CrFe2Rh [I4/mmm] by MACE-MPA-0 (machine-learned potential) → formation energy 0.02 eV/atom
Al4SnSb2Se [I-42m] by r2SCAN → formation energy -0.27 eV/atom
In3Ga2Sb5 [P4/mmm] by HSE06 (remark: doubtful: it includes the strain energy of another functional's geometry) → formation energy 0.13 eV/atom
Se3Ti2 [R-3m] by r2SCAN+rVV10 → formation energy -1.23 eV/atom
Pb3S2Te4Zn3 [P4mm] by PBEsol → formation energy -0.20 eV/atom
AgBaO4P [P-42_1m] by LDA (remark: doubtful: it includes the strain energy of another functional's geometry) → formation energy -2.26 eV/atom
As3GaIn4Sb2 [Cm] by PET-OMAD-S (machine-learned potential) → formation energy -0.15 eV/atom
AuCuIn2Bi4 [P3m1] by MS-B86bl (remark: doubtful: it includes the strain energy of another functional's geometry) → formation energy 0.03 eV/atom
CrLi2O4Sr [I-42m] by PBEsol → formation energy -2.27 eV/atom
Ag2MgSe3SiTe [Cm], Cm atomic arrangement with 50% mixed pairs by vdW-DF-C09 (remark: doubtful: it includes the strain energy of another functional's geometry) → formation energy -0.27 eV/atom
CsF3K2 [P-3m1] by r2SCAN → formation energy -2.90 eV/atom
Ba4O3S [P-43m] by MACE-MPA-0 (machine-learned potential) → formation energy -2.34 eV/atom
La2O6PtZn [C2/m] by HSE06 → formation energy -2.34 eV/atom
Hf5In [Cmmm] by PBEsol → formation energy -0.11 eV/atom
Dy2CuGa [P4/mmm] by PBEsol (remark: not the ground state) → formation energy -0.38 eV/atom
CaP4Sc2Ti [P2/m] by SCAN+rVV10 (remark: doubtful: it includes the strain energy of another functional's geometry) → formation energy -1.39 eV/atom
CoMo2Ni [P4/mmm] by PBEsol (remark: doubtful) → formation energy 0.00 eV/atom
Ti4CrMoNi2 [P4/mmm] by SevenNet-l3i5 (machine-learned potential) → formation energy -0.33 eV/atom
FeMn4N2Ti2V [I4/mmm] by r2SCAN (remark: doubtful: it includes the strain energy of another functional's geometry) → formation energy -0.28 eV/atom
CaSe2Te [P4mm] by PBEsol → formation energy -0.84 eV/atom
WP [Fm-3m] by MS1 → formation energy 0.61 eV/atom
In6AlSb3As4 [R3m] by r2SCAN → formation energy -0.10 eV/atom
BaBi2O4 [Cmcm] by PBEsol → formation energy -1.69 eV/atom
BiOSe [I4/mmm] by MACE-MPA-0 (machine-learned potential) → formation energy -0.89 eV/atom
CoIr7Mn4 [C2] by MACE-MPA-0 (machine-learned potential) (remark: not the ground state) → formation energy -0.12 eV/atom
Cd3La3RhSn2 [P-62m] by PET-MAD-S 1.6 (machine-learned potential) → formation energy -0.70 eV/atom
Pb4S3Se3Sn2 [Cm] by PET-OMAD-S (machine-learned potential) → formation energy -0.51 eV/atom
Al3As2P [I-4m2] by PBEsol → formation energy -0.48 eV/atom
HfNi2Si [Pmma] by LAK (remark: doubtful: it includes the strain energy of another functional's geometry) → formation energy -0.49 eV/atom
KLaO6Zr2 [C2/m] by PBEsol → formation energy -3.18 eV/atom
HfLa2O6Sr [R-3] by PBEsol → formation energy -3.42 eV/atom
ordered SnSe0.2Te0.8 [R-3m] by PBEsol → formation energy -0.32 eV/atom